First-principles data

Within r2SCAN, triclinic Ho₃AuO₆ (P1̄) is found to have an effective mass of electrons at an angle of 7° to the crystallographic b axis of 1.0 mₑ, an electron effective mass in a direction tilted 19 degrees from the a axis of 3.2 mₑ and a conduction-band effective mass at 8° from [101̄] of 7.6 mₑ.